Computed values

With DFT (r2SCAN), we obtain for Sc$_{2}$Pt$_{2}$In in Immm, No. 71 an elastic tensor component C$_{11}$ of 233 GPa, an elastic tensor component C$_{12}$ of 105 GPa, an elastic tensor component C$_{13}$ of 83.1 GPa, an elastic tensor component C$_{22}$ of 272 GPa, an elastic tensor component C$_{23}$ of 70.3 GPa and an elastic tensor component C$_{33}$ of 170 GPa.
In experiments on BP (F-43m), the band gap is 2.0 eV (298 K). With GW (G₀W₀@r²SCAN), we obtain for zinc blende BP a theoretical band gap of 2.15 eV.
With r²SCAN+rVV10, we obtain for Cs$_{3}$AgS$_{2}$ in R$\bar{3}$c, No. 167 an energy offset between the first and second valence bands of 0.00 eV.
With DFT (r2SCAN), we obtain for LaMgCu in Pmma, No. 51 a spectral reflectance R(λ) at 450 nm of 55 %, a spectral reflectance R(λ) at 550 nm of 62 %, a spectral reflectance R(λ) at 633 nm of 64 % and a spectral reflectance R(λ) at 650 nm of 64 %.